Simulation summary

PBE+D3(BJ) run on Ga4AlAs5 (#44), (100) facet, 6.0-Å-thick slab (remark: doubtful: it includes the strain energy of another functional's geometry) finished: surface energy = 0.90 J/m2
PBEsol run on NiSi2 (nickel disilicide) (#225), (111) facet, 6.3-Å-thick slab (remark: doubtful: it includes the strain energy of another functional's geometry) finished: surface energy = 1.24 J/m2
LDA run on MnFeCoNi (#25), (110) facet, 4.0-Å-thick slab (remark: doubtful: it includes the strain energy of another functional's geometry) finished: surface energy = 2.78 J/m2
PBEsol run on Ag2CuSn (#31), (100) facet, 9.2-Å-thick slab finished: surface energy = 0.80 J/m2
PBEsol run on CoNiGeSi (#11), (010) facet, 4.9-Å-thick slab finished: surface energy = 2.03 J/m2
PBEsol run on LiCrPBr (#156), (11-20) facet, 7.0-Å-thick slab finished: surface energy = 0.65 J/m2
r2SCAN run on Cd3Se2Te (#36), (110) facet, 4.3-Å-thick slab finished: surface energy = 0.26 J/m2
PBE run on Cd3SeTe2 (#156), (11-20) facet, 9.2-Å-thick slab finished: surface energy = 0.19 J/m2
PW91 run on PbF2 (lead fluoride) (#225), (111) facet, 10.4-Å-thick slab (remark: doubtful: it includes the strain energy of another functional's geometry) finished: surface energy = 0.21 J/m2
PBEsol run on Sc4AlN5 (#71), (010) facet, 4.4-Å-thick slab finished: surface energy = 1.21 J/m2
MACE-MPA-0 (machine-learned potential) run on IrCoSi2 (P21), (001) surface, 13.9 Å film finished: surface energy = 1.70 J/m2
PBE run on Zr2Al (I4/mcm), (101) surface, 8.5 Å film finished: surface energy = 1.65 J/m2
EAM (force field) run on AuAg3 (Pmmn), (001) surface, 5.0 Å film finished: surface energy = 1.01 J/m2
r2SCAN run on AcH2 (Fm-3m), (111) surface, 13.5 Å film finished: surface energy = 0.63 J/m2
PBEsol run on alpha-ZrSi (Pnma), (100) surface, 3.5 Å film finished: surface energy = 2.55 J/m2
PET-OMat-S (machine-learned potential) run on wurtzite InSb (P63mc), (11-20) surface, 4.7 Å film finished: surface energy = 0.29 J/m2